## clean Si-Co-Si trilayer-terminated CoSi2(111), surface Si atom (bonded to 3 Co, and to N of the adsorbate; 0.1 Å above the adsorbate-free surface's top heavy atom; one of 2 alike) beside intact adsorbed HfCp(NMe2)3, adsorbed at a surface density of 0.91 × 10¹⁴ per cm²
r2SCAN+rVV10 results
shortest Si–Co bond: 2.25 Å
longest Si–Co bond length: 2.32 Å
bond length between surface Si and adsorbate N: 1.89 Å